Computed values

the reaction 1/2 [RuCl2(CO)3]2(g) + HCOOH(g) → Ru(s) + CO2(g) + 3 CO(g) + 2 HCl(g) by ωB97M-V with measured sublimation enthalpies (remark: this method missed its lab check) -> enthalpy of reaction at 298 K 1.67 eV
reaction Mo(CH2CHCH2)Cp(CO)2(g) + 3 H2(g) → Mo(s) + 4 C2H4(g) + 2 CO(g) by ωB97M(2) with measured sublimation enthalpies (remark: the same calculation in ωB97M-V missed its lab check) -> enthalpy of reaction at 298 K 1.70 eV
the reaction NiCp2(g) + SiH3CH3(g) → NiSi(s) + 2 CpH(g) + 1/2 C2H4(g) + H2(g) by CCSD(T) with measured sublimation enthalpies and rev-vdW-DF2's formation energy of the solid -> enthalpy of reaction at 298 K -0.56 eV
reaction Co(CH2CHCH2)(CO)3(g) + Si2H6(g) → CoSi2(s) + CH3CHCH2(g) + 3 CO(g) + 5/2 H2(g) by ωB97M-V with measured sublimation enthalpies and rev-vdW-DF2's formation energy of the solid (remark: this method missed its lab check) -> enthalpy of reaction at 298 K -2.34 eV
the reaction Rh(EtCp)(cod)(g) + 81/4 O2(g) → Rh(s) + 15 CO2(g) + 21/2 H2O(g), cod: 1,5-cyclooctadiene by ωB97M-V with measured sublimation enthalpies (remark: this method missed its lab check) -> enthalpy of reaction at 298 K -87.37 eV
deposition of WSi2(s) from WBr5(g) and 9/4 Si2H6(g), releasing 5/2 SiBr2(g) and 27/4 H2(g) by ωB97M-V with measured sublimation enthalpies and rev-vdW-DF2's formation energy of the solid (remark: this method missed its lab check) -> enthalpy of reaction at 298 K -2.11 eV
reaction IrH(PF3)4(g) + CH3OH(g) + 7/4 O2(g) → Ir(s) + 4 PF3(g) + CO2(g) + 5/2 H2O(g) by ωB97M-V with measured sublimation enthalpies (remark: this method missed its lab check) -> enthalpy of reaction at 298 K -5.68 eV
the reaction TiBr4(g) + 3 Al(CH3)3(g) → Al3Ti(s) + 5/2 C2H6(g) + 4 CH3Br(g) by CCSD(T) with measured sublimation enthalpies and rev-vdW-DF2's formation energy of the solid -> enthalpy of reaction at 298 K 2.32 eV
reaction Ni(Me-amd)2(g) + 2 SiH3N(CH3)2(g) → NiSi2(s) + 2 CH3NC(CH3)NCH2(g) + 2 CH3NCH2(g) + 5 H2(g), Me-amd: N,N'-dimethylacetamidinate by CCSD(T) with measured sublimation enthalpies and rev-vdW-DF2's formation energy of the solid -> enthalpy of reaction at 298 K 2.96 eV
net deposition reaction TiI4 (g) + 6 SiH2I2 (g) -> TiSi2 (s) + 4 SiI4 (g) + 6 H2 (g) by ωB97M-V with measured sublimation enthalpies and rev-vdW-DF2's formation energy of the solid (remark: this method missed its lab check) -> enthalpy of reaction at 298 K -1.24 eV
the reaction Sc(acac)3(g) + 3 [Al(CH3)2Cl]2(g) → Al3Sc(s) + 3 Al(acac)Cl2(g) + 4 CH3CCH(g) + 10 H2(g), acac: acetylacetonate by ωB97M(2) with measured sublimation enthalpies and rev-vdW-DF2's formation energy of the solid (remark: the same calculation in ωB97M-V missed its lab check) -> enthalpy of reaction at 298 K 12.99 eV
reaction 2 Ru(EtCp)2(g) + 3 SiH2Cl2(g) → Ru2Si3(s) + 4 cyclo[C(CHCH3)CHCHCHCH](g) + 2 H2(g) + 6 HCl(g) by CCSD(T) with measured sublimation enthalpies and rev-vdW-DF2's formation energy of the solid -> enthalpy of reaction at 298 K 6.40 eV
reaction 3 Ir(acac)(CO)2(g) + 5 SiH3N(CH3)2(g) → Ir3Si5(s) + 3 CH3C(O)CHCCH2(g) + 2 CH3NCH2(g) + 3 HCN(g) + 9 CO(g) + 35/2 H2(g), acac: acetylacetonate by ωB97M-V with measured sublimation enthalpies and rev-vdW-DF2's formation energy of the solid (remark: this method missed its lab check) -> enthalpy of reaction at 298 K 14.34 eV
the reaction 2 Ni(acac)2(g) + 8 Al(CH3)2Cl(g) → Ni2Al3(s) + 4 Al(acac)Cl2(g) + Al(CH3)3(g) + 13 CH3(g), acac: acetylacetonate by CCSD(T) with measured sublimation enthalpies and rev-vdW-DF2's formation energy of the solid -> enthalpy of reaction at 298 K 10.32 eV
reaction Mo(N(CH3)2)4(g) + Si2H6(g) → MoSi2(s) + 4 CH3NCH2(g) + 5 H2(g) by ωB97M(2) with measured sublimation enthalpies and rev-vdW-DF2's formation energy of the solid (remark: the same calculation in ωB97M-V missed its lab check) -> enthalpy of reaction at 298 K 0.33 eV
reaction Co(acac)2(g) + 11 H2(g) → Co(s) + 2 CH3CHCH2(g) + 4 CH4(g) + 4 H2O(g), acac: acetylacetonate by ωB97M-V with measured sublimation enthalpies (remark: this method missed its lab check) -> enthalpy of reaction at 298 K -5.14 eV
the reaction Ta(N(CH3)2)5(g) + Si2Cl6(g) + 1/2 H2(g) → TaSi2(s) + 5 HCN(g) + 5 CH4(g) + 6 HCl(g) by ωB97M-V with measured sublimation enthalpies and rev-vdW-DF2's formation energy of the solid (remark: this method missed its lab check) -> enthalpy of reaction at 298 K 8.29 eV
the reaction PtF6(g) + 5/6 Si3H8(g) → PtSi(s) + 3/2 SiF4(g) + 10/3 H2(g) by ωB97M-V with measured sublimation enthalpies and rev-vdW-DF2's formation energy of the solid (remark: this method missed its lab check) -> enthalpy of reaction at 298 K -21.06 eV